| formula | space group | functional | result |
|---|---|---|---|
| HfTi2Ga4 | Immm | PBEsol | formation energy per atom -0.46 eV atom⁻¹ |
| MgAg2Zn6 | C2/m | r2SCAN | density of states within about 0.2 eV of the Fermi energy 0.235 states/eV per atom |